r²SCAN+D3(BJ) predicts that Ge₃Si [Pmm2] has a volume of 21.8 Å³ per atom.
r²SCAN gives Ag7Cu3 [P4/mmm] a volume of 15.6 Å³ per atom.